BaWO3(TeO3) [R3]
functional: PBE0
atomic volume: 16.7 Å^3/atom

MnNiGa [P-62m]
functional: r²SCAN
formation energy: -0.28 eV per atom

orthorhombic Mn2PtGa2 [#65], pair: Mn Pt
functional: PET-OMATPES, in a cluster expansion on structures that the potential relaxed and DFT didn't
disordering temperature from a cluster expansion fitted to a machine-learning potential: 1194 K
temperature for complete loss of chemical long-range order from an MLIP cluster expansion (CE): 1355 K
antisite fraction at 1000 K from an MLIP-based cluster expansion: 3.6 %
E_ord (MLIP-CE): 51 meV/atom

YGeNbO6 [P312]
functional: r²SCAN
modulus of rigidity: 75 GPa
Young's modulus: 196 GPa

Li4Mn3O8 [R-3m]
functional: r²SCAN+U
D_calc: 3.85 g cm⁻³

hexagonal GdHfRe4 [#186]
functional: r²SCAN
modulus of rigidity: 54 GPa
Young's modulus: 151 GPa

CoTeO4 [Pnc2]
functional: r²SCAN+U+rVV10
D_calc: 6.31 g cm⁻³
decomposition energy ΔEd (compound minus competing phases): 28 meV/atom

tetragonal NaOH [#109]
functional: r²SCAN+rVV10
modulus of rigidity: 21 GPa
Young's modulus: 55 GPa

Ca3Mn2ZnP4 [P3m1]
functional: r²SCAN+rVV10
formation energy: -0.99 eV per atom

monoclinic ScCrHfO5 [#9]
functional: PBE
atomic volume: 11.7 Å^3/atom

orthorhombic MgSiAsP [#26]
functional: r²SCAN+rVV10
atomic volume: 22.1 Å^3/atom

orthorhombic Li10Ti3Si2O15 [#36]
functional: r²SCAN
decomposition energy ΔEd (compound minus competing phases): 48 meV/atom
E_coh: 5.49 eV per atom

MnCrTe2 [P-3m1]
functional: r²SCAN+rVV10
formation energy: -0.41 eV per atom

LuMnNi4 [P63mc]
functional: r²SCAN
net spin moment: 0.97 μ_B/atom

cubic Nb4TcRu3 [#229]
functional: PBE
D_calc: 10.02 g cm⁻³
E_coh: 7.11 eV per atom
DOS(EF): 1.22 per eV per atom

double perovskite Ba2LuNbO6
functional: HSE06
calculated direct gap Eg^dir: 4.59 eV
D_calc: 7.22 g cm⁻³
decomposition energy ΔEd (compound minus competing phases): -73 meV/atom

orthorhombic CsBaIr [#62]
functional: PBE
net spin moment: 0.00 μ_B/atom

Ba2LaTaAs5 [P21/m]
functional: r²SCAN
formation energy: -1.15 eV per atom

VWB3 [Cmcm]
functional: PBE
modulus of rigidity: 210 GPa
Young's modulus: 513 GPa

monoclinic KAuI2 [#14]
functional: r²SCAN+rVV10
atomic volume: 37.3 Å^3/atom

tetragonal MoTcRuZn [#129]
functional: r²SCAN
modulus of rigidity: 84 GPa
Young's modulus: 227 GPa

monoclinic KSc2InS4 [#10]
functional: HSE06
calculated band-gap energy: 1.41 eV

tetragonal EuRuRhP2 [#119]
functional: r²SCAN
formation energy: -1.11 eV per atom

tetragonal Co3MnFeSe4 [#111]
functional: r²SCAN
max. atomic moment: 3.98 μB
magnetic polarization J: 0.40 T
magnitude of the spin polarization at the Fermi level: 100 %
min(E_non-FM) − EFM: -95 meV per magnetic atom

CsTiNbO5 [C2/m]
functional: r²SCAN
formation energy: -2.97 eV per atom

cubic CsMnMoCl6 [#216]
functional: PBE
atomic volume: 28.1 Å^3/atom

rhombohedral BaSiF6 [#166]
functional: HSE06
calculated band-gap energy: 10.17 eV

CaAs [P-62m], start: HSE06
functional: GW (G0W0 from HSE06)
calculated band-gap energy: 0.80 eV

orthorhombic CeNb2O6 [#65]
functional: r²SCAN
remark: the magnetic order is undecided
net spin moment: 0.04 μ_B/atom

rhombohedral In6TeO12 [#148]
functional: HSE06
net spin moment: 0.00 μ_B/atom

tetragonal PbF2 [#129]
functional: r²SCAN
D_calc: 8.69 g cm⁻³
decomposition energy ΔEd (compound minus competing phases): 27 meV/atom
E_coh: 4.03 eV per atom
experiment: PbF2 (phase not stated): density 8.24 g/cm³ (298 K), cohesive energy 3.51 eV per atom (heats of formation)

monoclinic TaNF [#12]
functional: r²SCAN
net spin moment: 0.00 μ_B/atom